Relaxed structures from a DFT study of an interstitial O2 molecule in amorphous In-Ga oxide (In:Ga = 1:5)

They can include metastable forms and reference structures, such as a clean host or a free molecule. Learned potentials proposed many of the starting structures, and made any amorphous part.

A periodic cell (Ga60In12O110, charge -2), relaxed in r2SCAN:
182
Lattice="12.9607 0 0 0 12.9607 0 0 0 12.9607" pbc="T T T"
Ga 2.175 8.796 0.018
In 7.129 8.951 0.03
O 0.077 2.425 0.111
O 4.935 11.82 0.1
Ga 5.412 0.912 0.286
O 3.3 4.947 0.282
Ga 11.96 3.936 0.389
O 10.741 10.053 0.389
O 7.681 10.935 0.708
Ga 4.548 6.288 0.77
Ga 11.357 11.835 0.885
Ga 3.025 12.132 0.9
O 5.163 2.848 0.995
O 0.553 5.059 0.957
O 10.839 6.993 1.024
Ga 8.496 12.632 0.953
O 7.89 7.311 1.107
Ga 9.337 2.964 1.174
O 3.465 7.698 1.168
O 7.827 3.998 1.283
O 2.736 10.306 1.258
O 1.003 8.059 1.434
In 12.081 8.798 1.442
O 5.718 9.322 1.486
Ga 6.06 11.24 1.58
O 4.157 0.533 1.654
O 11.764 0.644 1.691
Ga 0.518 1.54 1.749
O 2.261 2.65 1.654
O 10.655 4.192 1.84
O 6.79 0.08 1.854
O 1.546 12.849 1.864
O 8.957 1.389 1.987
O 5.781 5.637 1.974
O 12.391 10.826 2.131
Ga 4.058 9.436 2.229
O 9.814 11.836 2.246
Ga 6.146 3.859 2.252
Ga 1.475 4.202 2.27
Ga 10.392 5.945 2.448
Ga 3.728 2.088 2.543
Ga 2.06 7.36 2.784
Ga 7.499 7.392 2.889
O 0.161 3.063 2.954
O 2.534 5.514 3.027
O 4.81 11.146 2.996
Ga 0.666 11.757 3.068
Ga 7.451 1.023 3.333
In 10.647 0.497 3.437
O 11.151 8.561 3.377
O 7.985 9.189 3.417
O 4.498 3.529 3.543
In 9.809 10.149 3.463
O 8.898 6.271 3.551
O 3.375 8.47 3.608
O 6.907 2.797 3.656
O 11.75 5.781 3.675
O 12.863 0.33 3.94
O 3.411 1.096 4.134
O 0.906 7.416 4.231
O 6.188 7.403 4.202
Ga 4.5 12.483 4.231
In 11.762 3.764 4.339
O 8.801 0.576 4.458
Ga 3.642 4.974 4.458
Ga 11.983 7.392 4.603
O 0.993 10.832 4.587
O 6.178 0.229 4.694
O 11.098 1.767 5.035
O 9.779 3.932 4.991
Ga 7.098 9.353 5.07
O 10.814 11.116 5.098
O 0.424 0.615 5.277
Ga 6.026 3.13 5.272
Ga 9.419 5.659 5.306
Ga 4.085 8.279 5.293
O 2.54 3.857 5.544
O 5.444 4.92 5.542
O 3.465 6.486 5.591
Ga 12.474 10.325 5.594
O 7.957 10.914 5.598
O 3.667 11.745 5.634
Ga 3.12 2.098 5.66
O 5.386 9.516 5.72
Ga 6.652 6.583 5.778
In 9.213 1.984 6.003
O 10.72 6.76 5.957
Ga 1.471 7.678 5.984
O 7.937 8.01 6.052
O 12.582 8.541 6.056
O 12.835 3.56 6.154
Ga 7.046 12.46 6.178
In 1.756 12.191 6.285
O 4.823 2.281 6.419
O 7.983 5.519 6.493
O 2.747 8.882 6.456
Ga 12.19 1.865 6.556
O 7.386 2.804 6.561
Ga 9.608 11.456 6.586
O 0.655 6.243 6.818
O 8.6 0.047 7.005
O 2.346 1.162 6.968
Ga 1.316 4.513 6.952
O 0.211 10.999 7.145
Ga 4.467 5.577 7.176
O 5.553 7.068 7.207
O 9.846 9.685 7.349
In 4.312 10.6 7.292
O 10.54 2.248 7.589
Ga 8.745 8.28 7.647
O 5.885 12.104 7.607
Ga 7.516 4.228 7.732
In 11.799 7.073 7.748
O 0 0.951 7.94
O 2.97 5.082 8.028
O 10.86 11.847 7.992
O 2.593 11.381 8.168
Ga 5.015 2.575 8.261
O 5.712 4.331 8.265
Ga 1.622 1.73 8.582
O 1.048 3.572 8.62
O 9.717 7.066 8.641
Ga 1.179 10.273 8.561
O 7.449 9.03 8.753
Ga 10.935 10.173 8.772
Ga 5.931 7.891 8.872
O 12.204 8.887 8.85
O 4.72 9.358 8.916
O 8.875 4.223 8.988
Ga 12.148 12.699 8.982
O 3.418 2.408 9.126
Ga 10.09 2.662 9.306
O 1.806 8.697 9.307
Ga 6.16 12.736 9.32
O 6.192 1.643 9.356
O 12.546 6.152 9.471
Ga 2.754 4.138 9.627
O 7.003 6.402 9.62
Ga 8.781 5.951 9.784
O 4.509 6.941 9.79
O 0.149 11.309 9.819
Ga 3.478 8.463 10.014
O 7.718 11.96 10.03
O 10.956 0.446 10.177
O 1.517 0.859 10.174
O 11.64 3.018 10.199
Ga 12.743 4.459 10.168
O 8.776 1.735 10.269
Ga 7.819 10.057 10.266
O 9.928 10.567 10.291
O 4.609 12.299 10.297
Ga 5.589 5.551 10.604
In 0.258 7.96 10.556
Ga 9.235 12.868 10.698
O 4.216 4.309 10.816
Ga 3.139 0.483 10.854
Ga 7.145 2.357 10.924
O 1.488 4.422 10.992
O 6.817 4.12 11.328
O 6.233 9.851 11.26
O 11.338 8.006 11.467
O 8.554 8.79 11.5
Ga 4.7 10.826 11.49
O 9.161 5.868 11.587
O 3.506 9.407 11.61
Ga 0.757 11.402 11.604
Ga 10.242 9.449 11.74
O 1.799 7.2 11.813
In 11.649 1.359 11.929
O 11.999 5.144 11.909
O 4.015 1.632 12.015
O 0.686 9.628 12.086
O 2.439 12.122 12.05
O 6.916 1.108 12.241
Ga 10.78 6.45 12.22
O 5.744 6.482 12.29
O 12.432 12.384 12.416
Ga 4.076 3.423 12.472
Ga 1.638 5.512 12.485
O 9.69 12.766 12.513
O 10.385 2.866 12.663
In 7.523 5.533 12.913

A periodic cell (Ga60In12O110, charge -2), relaxed in HSE06:
182
Lattice="12.9607 0 0 0 12.9607 0 0 0 12.9607" pbc="T T T"
Ga 2.173 8.796 0.012
O 0.044 2.407 0.098
In 7.157 8.989 0.074
O 4.93 11.838 0.101
Ga 5.395 0.935 0.264
O 3.288 4.944 0.26
Ga 11.941 3.927 0.359
O 10.767 10.049 0.401
Ga 4.535 6.28 0.769
O 7.683 10.953 0.753
O 0.541 5.041 0.921
Ga 11.383 11.817 0.92
Ga 3.013 12.139 0.915
O 5.157 2.855 0.96
O 10.842 7.003 1.023
Ga 8.509 12.637 0.975
O 7.859 7.313 1.117
Ga 9.319 2.977 1.167
O 3.465 7.702 1.156
O 2.74 10.309 1.248
O 7.807 4.003 1.275
O 1.003 8.066 1.437
In 12.085 8.789 1.459
O 5.714 9.362 1.485
O 4.144 0.552 1.631
Ga 6.043 11.276 1.582
O 11.778 0.631 1.705
Ga 0.512 1.547 1.732
O 2.231 2.644 1.664
O 10.641 4.211 1.796
O 6.795 0.102 1.856
O 1.541 12.857 1.899
O 8.967 1.4 1.989
O 5.743 5.623 1.979
Ga 6.114 3.854 2.238
Ga 4.055 9.443 2.216
O 12.408 10.811 2.151
Ga 1.444 4.204 2.254
O 9.836 11.838 2.261
Ga 10.419 5.942 2.443
Ga 3.698 2.08 2.543
Ga 2.056 7.365 2.784
O 0.132 3.067 2.941
Ga 7.552 7.408 2.907
O 2.497 5.512 3.02
O 4.784 11.176 2.983
Ga 0.656 11.765 3.095
Ga 7.442 1.027 3.341
In 10.637 0.535 3.423
O 11.153 8.556 3.376
O 8.025 9.193 3.442
O 4.467 3.528 3.504
O 8.934 6.277 3.549
In 9.836 10.155 3.48
O 6.873 2.79 3.647
O 3.382 8.468 3.592
O 11.764 5.774 3.676
O 12.823 0.29 3.996
O 3.42 1.092 4.139
O 0.904 7.427 4.231
O 6.233 7.405 4.199
Ga 4.508 12.483 4.247
In 11.778 3.771 4.361
Ga 3.635 4.967 4.427
O 8.805 0.598 4.45
Ga 11.984 7.392 4.604
O 1.002 10.833 4.602
O 6.192 0.206 4.702
O 11.096 1.787 5.021
O 9.799 3.941 4.991
Ga 7.108 9.341 5.082
O 10.817 11.075 5.126
O 0.318 0.514 5.332
Ga 6.054 3.136 5.283
Ga 9.433 5.662 5.303
Ga 4.07 8.277 5.282
O 5.453 4.908 5.519
O 2.563 3.858 5.55
O 3.496 6.474 5.557
Ga 12.49 10.332 5.617
O 7.956 10.902 5.618
O 3.677 11.742 5.645
Ga 3.149 2.104 5.664
O 5.383 9.498 5.711
Ga 6.654 6.584 5.779
In 9.227 1.983 5.999
O 10.738 6.75 5.96
Ga 1.446 7.688 5.987
O 12.862 3.533 6.141
O 7.93 8.011 6.084
O 12.58 8.543 6.056
Ga 7.06 12.448 6.188
In 1.774 12.184 6.292
O 4.849 2.269 6.409
Ga 12.193 1.846 6.55
O 7.985 5.512 6.465
O 2.745 8.857 6.451
O 7.413 2.809 6.554
Ga 9.616 11.441 6.6
O 0.648 6.239 6.807
O 2.33 1.165 6.938
Ga 1.323 4.516 6.945
O 8.62 0.039 6.989
Ga 4.465 5.562 7.138
O 5.554 7.046 7.207
O 0.245 10.99 7.159
In 4.335 10.597 7.289
O 9.828 9.687 7.383
O 10.542 2.243 7.58
O 5.899 12.094 7.616
Ga 7.523 4.239 7.719
Ga 8.738 8.28 7.674
In 11.796 7.069 7.753
O 12.958 0.962 7.956
O 2.971 5.107 8.014
O 10.887 11.83 7.994
O 5.72 4.321 8.227
O 2.624 11.378 8.159
Ga 5.029 2.575 8.251
Ga 1.634 1.736 8.566
O 1.058 3.576 8.605
O 9.708 7.047 8.639
Ga 1.207 10.298 8.582
O 7.449 9.007 8.795
Ga 10.941 10.166 8.785
Ga 5.926 7.874 8.869
O 12.194 8.871 8.855
O 4.729 9.35 8.901
O 8.874 4.227 8.976
Ga 12.147 12.707 8.991
O 3.42 2.441 9.076
O 6.185 1.632 9.35
Ga 10.089 2.673 9.293
O 1.807 8.717 9.319
Ga 6.157 12.727 9.33
O 12.55 6.155 9.463
Ga 2.753 4.152 9.602
O 6.995 6.382 9.611
Ga 8.772 5.941 9.79
O 4.516 6.958 9.813
O 0.161 11.322 9.827
Ga 3.486 8.48 10.009
O 7.719 11.954 10.034
O 1.556 0.85 10.143
O 10.948 0.437 10.19
O 8.769 1.744 10.248
O 11.626 3.032 10.188
Ga 12.736 4.463 10.159
Ga 7.827 10.052 10.29
O 9.933 10.549 10.297
O 4.612 12.286 10.312
In 0.258 7.96 10.548
Ga 5.586 5.554 10.61
Ga 9.213 12.89 10.7
O 4.213 4.312 10.796
Ga 3.141 0.461 10.867
Ga 7.139 2.362 10.91
O 1.484 4.438 10.967
O 6.82 4.121 11.315
O 6.251 9.859 11.296
O 11.345 8.007 11.468
O 8.565 8.818 11.547
Ga 4.716 10.82 11.511
O 9.147 5.888 11.594
O 3.506 9.42 11.602
Ga 0.748 11.402 11.617
O 1.777 7.204 11.816
Ga 10.262 9.455 11.751
O 11.969 5.14 11.894
In 11.603 1.329 11.956
O 4.005 1.643 11.995
O 0.694 9.628 12.077
O 2.414 12.141 12.075
O 6.895 1.117 12.218
Ga 10.774 6.46 12.22
O 5.737 6.448 12.298
Ga 4.078 3.432 12.447
O 12.416 12.372 12.429
Ga 1.636 5.511 12.466
O 9.665 12.784 12.509
O 10.366 2.849 12.66
In 7.514 5.537 12.916

A periodic cell (Ga60In12O108), relaxed in r2SCAN:
180
Lattice="12.9607 0 0 0 12.9607 0 0 0 12.9607" pbc="T T T"
In 7.459 5.515 0.05
In 7.139 8.925 0
O 4.931 11.77 0.114
O 3.491 4.857 0.16
Ga 5.419 0.821 0.343
O 12.947 2.243 0.266
O 10.566 9.781 0.327
Ga 12.025 3.859 0.423
O 7.667 10.945 0.647
Ga 11.085 11.54 0.691
Ga 4.556 6.27 0.77
Ga 8.324 12.75 0.763
O 0.659 4.955 0.89
Ga 3.045 12.066 0.914
O 10.852 6.791 1.003
O 5.253 2.728 1.1
O 7.935 7.322 1.108
O 3.474 7.673 1.14
Ga 9.392 2.917 1.211
O 2.728 10.243 1.211
O 7.94 4 1.366
O 0.998 7.987 1.401
In 12.041 8.613 1.356
O 5.737 9.273 1.475
O 2.337 2.657 1.625
Ga 6.081 11.169 1.6
O 4.15 0.476 1.677
Ga 0.732 1.569 1.839
O 5.88 5.57 1.843
O 6.762 0.028 1.913
O 10.781 4.032 1.931
O 1.638 12.825 1.908
O 8.998 1.31 1.969
O 12.29 10.665 1.964
Ga 4.059 9.391 2.186
O 9.85 11.814 2.163
Ga 6.228 3.818 2.29
Ga 1.579 4.213 2.274
Ga 3.835 2.122 2.477
Ga 10.41 5.814 2.472
O 12.283 0.47 2.559
Ga 2.047 7.353 2.777
Ga 0.379 11.861 2.802
Ga 7.568 7.385 2.895
O 2.634 5.545 2.972
O 4.802 11.098 2.979
O 0.379 3.052 3.095
O 11.103 8.451 3.295
In 9.845 10.089 3.336
Ga 7.407 0.988 3.352
O 7.995 9.193 3.409
In 10.532 0.387 3.532
O 4.553 3.557 3.554
O 8.915 6.178 3.554
O 3.337 8.481 3.584
O 6.962 2.775 3.7
O 11.732 5.71 3.737
O 3.419 1.15 4.084
O 6.206 7.341 4.144
Ga 4.461 12.504 4.132
O 0.885 7.383 4.22
In 11.827 3.647 4.319
Ga 3.688 5.005 4.449
O 8.761 0.587 4.493
Ga 11.956 7.377 4.586
O 0.614 11.445 4.566
O 6.139 0.227 4.68
O 9.854 3.803 4.996
O 10.702 11.179 5.025
Ga 7.086 9.347 5.051
O 11.306 1.546 5.236
Ga 6.035 3.108 5.292
Ga 9.486 5.558 5.291
Ga 4.054 8.275 5.263
O 2.536 3.913 5.515
O 5.471 4.904 5.542
O 3.63 11.751 5.546
Ga 3.146 2.163 5.601
O 3.502 6.499 5.586
Ga 12.36 10.462 5.605
O 7.87 10.918 5.639
Ga 6.679 6.54 5.731
O 5.366 9.489 5.688
O 12.541 8.668 5.935
In 9.226 1.941 6.032
O 10.717 6.744 5.97
Ga 1.388 7.79 5.968
O 7.932 7.982 5.992
O 12.765 3.699 6.218
Ga 6.991 12.485 6.183
In 1.769 12.206 6.252
O 4.813 2.246 6.425
O 2.703 8.962 6.382
O 8.032 5.475 6.465
O 7.389 2.767 6.589
Ga 9.519 11.426 6.566
O 2.049 1.252 6.704
O 0.649 6.341 6.84
Ga 12.015 2.175 6.889
Ga 1.334 4.6 6.936
O 8.568 0.045 7.015
O 0.216 11.061 7.143
Ga 4.477 5.571 7.159
O 5.593 7.04 7.179
In 4.302 10.627 7.211
O 9.823 9.645 7.278
Ga 8.728 8.234 7.585
O 5.819 12.153 7.592
O 10.372 2.435 7.709
Ga 7.519 4.221 7.724
In 11.758 7.003 7.775
O 12.882 0.972 7.936
O 2.951 5.105 7.995
O 10.821 11.787 7.964
O 2.603 11.458 8.121
O 5.717 4.319 8.216
Ga 5.068 2.565 8.272
Ga 1.619 1.703 8.51
O 1.028 3.549 8.569
Ga 1.202 10.358 8.577
O 9.655 7.042 8.652
O 7.426 9.022 8.672
Ga 10.878 10.104 8.729
Ga 5.888 7.942 8.79
O 12.14 8.823 8.844
O 4.705 9.43 8.855
Ga 12.126 12.639 8.93
O 3.405 2.38 8.989
O 8.73 4.23 9.134
O 1.758 8.749 9.267
Ga 6.128 12.699 9.319
O 6.19 1.607 9.435
Ga 9.966 2.762 9.463
O 12.532 6.079 9.475
Ga 2.738 4.099 9.556
O 6.909 6.413 9.652
O 4.421 7.045 9.699
Ga 8.686 6.011 9.834
O 0.158 11.328 9.85
Ga 3.44 8.574 9.948
O 7.705 11.914 10
O 1.567 0.877 10.132
O 10.964 0.334 10.179
O 11.638 2.934 10.187
Ga 12.754 4.391 10.173
Ga 7.774 10 10.214
O 9.889 10.474 10.273
O 4.593 12.272 10.312
O 8.774 1.672 10.386
In 0.26 7.902 10.532
O 4.241 4.36 10.637
Ga 5.42 5.756 10.586
Ga 9.261 12.747 10.653
Ga 3.161 0.503 10.89
O 1.506 4.341 10.957
Ga 7.124 2.186 11.057
O 6.212 9.81 11.231
O 11.325 7.831 11.445
O 8.467 8.63 11.377
Ga 4.705 10.806 11.494
O 9.077 5.75 11.617
Ga 10.168 9.222 11.623
O 3.457 9.438 11.572
O 6.485 3.801 11.723
Ga 0.72 11.388 11.67
O 1.808 7.138 11.791
In 11.654 1.311 11.877
O 4.235 1.633 11.942
O 11.981 4.997 11.905
O 0.642 9.584 12.07
O 2.385 12.18 12.087
Ga 10.745 6.276 12.199
Ga 4.572 3.459 12.299
O 5.75 6.533 12.268
O 7.053 0.897 12.411
Ga 1.795 5.41 12.434
O 9.719 12.631 12.495
O 12.381 12.346 12.574
O 10.398 2.792 12.675
Ga 2.158 8.746 12.951
